DFT results

amorphous InGaZnO4 (a-InGaZnO4), Zn atom (bonded to 4 O; 1.63 Å from the defect) at an O vacancy (charge +2; the missing O was bonded to 2 Ga and 1 Zn; nearest metals Zn at 1.6 Å, Ga at 2.3 Å, Ga at 2.3 Å, Ga at 2.6 Å and Ga at 3.2 Å) by HSE06 on r2SCAN geometries (remark: such values missed their lab check; a learned potential made the glass) -> quadrupole coupling C_Q of ⁶⁷Zn -31.4 MHz